{"compound": "dissociative attachment process e + NBr₂ → Br⁻ + NBr in the gas phase", "method": "PBE0-D3(BJ)//ωB97X-D3(BJ)", "remark": "not checked against measurements", "thermochemical threshold at 0 K [eV]": -1.65}
{"compound": "gas-phase dissociative ionization e⁻ + Nb(NtBu)Br → Nb(NtBu) + Br⁺ + 2 e⁻", "method": "B2GP-PLYP-D3(BJ)//ωB97X-D3(BJ)", "remark": "not checked against measurements", "thermochemical threshold at 0 K [eV]": 15.90}